Calculated properties

## palladium dioxide (PdO$_2$) (space group Fm$\bar{3}$m)
DFT-PBEsol results
calculated bandgap: 0.00 eV

## Nb2AsP (space group Cm), -3% uniaxial strain along [100]
DFT-r2SCAN results
calculated bandgap: 0.00 eV

## wurtzite AlP (space group P63mc), +1% biaxial strain in the (0001) plane
DFT-r2SCAN results
calculated bandgap: 2.28 eV
measured: unstrained AlP (F-43m): band gap = 2.5 eV (0 K)

## Zn3HgTe4 (space group P-43m), P-43m order
PW91 results
calculated bandgap: 0.74 eV